Computed values

| Crystal | Symmetry | Case | expt. | Theory | Result |
|---|---|---|---|---|---|
| ZrSnS4 | P-3m1, trigonal | - | - | HSE06@PBE | computed largest E_g near the Fermi energy 1.662 eV; computed gap between the highest occupied and lowest unoccupied levels 1.662 eV |
| ordered Sc0.5Al0.5N | R-3m, rhombohedral | Si substituting for N (Si_N), 12.5% Si | - | optB88-vdW | computed largest E_g near the Fermi energy 0.569 eV; computed gap between the highest occupied and lowest unoccupied levels 0.000 eV |
| Mg2HfSiO6 | R3, rhombohedral | Sb substituting for Hf (Sb_Hf), 1 in 4 | - | PBE0@PBE | computed largest E_g near the Fermi energy 3.006 eV; computed gap between the highest occupied and lowest unoccupied levels 2.017 eV; total spin moment m_s of the cell 1 μB; largest local spin magnetic moment μ_spin 0.222 μB |
| Ge2Si5C | I-4, tetragonal | - | - | r²SCAN | computed largest E_g near the Fermi energy 0.473 eV; computed gap between the highest occupied and lowest unoccupied levels 0.473 eV |
| L-SbOF | Pnma, orthorhombic | neutral missing O atom (v_O), 24-atom cell | - | r²SCAN+D3(BJ) | computed largest E_g near the Fermi energy 1.877 eV; computed gap between the highest occupied and lowest unoccupied levels 1.877 eV |
| InAl2N3 | Cm, monoclinic | neutral missing N atom (v_N) (site 5 of 6), 36-atom cell | - | GGA-PBEsol | computed largest E_g near the Fermi energy 2.182 eV; computed gap between the highest occupied and lowest unoccupied levels 0.000 eV |
| kyanite (Al2SiO5) | - | - | band gap 9.4 eV (kyanite, 300 K, normal-incidence specular reflectance) | r²SCAN+rVV10 | computed largest E_g near the Fermi energy 6.585 eV; computed gap between the highest occupied and lowest unoccupied levels 6.585 eV |
| MoTe2 | - | 2D sheet | - | HSE06 | computed largest E_g near the Fermi energy 1.594 eV; computed gap between the highest occupied and lowest unoccupied levels 1.594 eV |
| Sn2Si3Ge5 | Cm | neutral Ge-on-Si antisite (site 2 of 3), 30-atom cell | - | HSE06 | computed largest E_g near the Fermi energy 0.956 eV; computed gap between the highest occupied and lowest unoccupied levels 0.956 eV |
| GeSi2N4 | R3m, rhombohedral | Al substituting for Ge (Al_Ge) (4-fold site), 1 in 4 | - | GFN1-xTB (tight binding) | computed largest E_g near the Fermi energy 2.430 eV; computed gap between the highest occupied and lowest unoccupied levels 0.000 eV |
| Sb3AsSe3 | R3m, rhombohedral | - | - | LDA | computed largest E_g near the Fermi energy 0.606 eV; computed gap between the highest occupied and lowest unoccupied levels 0.606 eV |
| GaAl5N6 | P31m, trigonal | C substituting for N (C_N) (site 2 of 3), 5.56% C | - | HSE06@PBE | computed largest E_g near the Fermi energy 3.041 eV; computed gap between the highest occupied and lowest unoccupied levels 1.280 eV; total spin moment m_s of the cell 1 μB; largest local spin magnetic moment μ_spin 0.174 μB |
| ordered GaSe0.75S0.25 | P3m1, trigonal | neutral missing S atom (v_S), under -2.4% of biaxial strain in the (0001) plane, 32-atom cell | - | PBEsol+D3(BJ) | computed largest E_g near the Fermi energy 0.415 eV; computed gap between the highest occupied and lowest unoccupied levels 0.415 eV |
| SnGeSSe | Pm | - | - | rVV10 | computed largest E_g near the Fermi energy 0.694 eV; computed gap between the highest occupied and lowest unoccupied levels 0.694 eV |
| NaLiBa2As2 | P-62m, hexagonal | Sb substituting for As (Sb_As) (next to 6 Ba and 3 Na), 1 in 12 | - | HSE06@PBE | computed largest E_g near the Fermi energy 1.306 eV; computed gap between the highest occupied and lowest unoccupied levels 1.306 eV |
| ordered Sn0.25Si0.75C | P3m1, trigonal | under -1.5% of biaxial strain in the (0001) plane (on the ordered crystal's own axes) | - | r²SCAN+D3(BJ)-ATM+SOC | computed largest E_g near the Fermi energy 1.176 eV; computed gap between the highest occupied and lowest unoccupied levels 1.176 eV |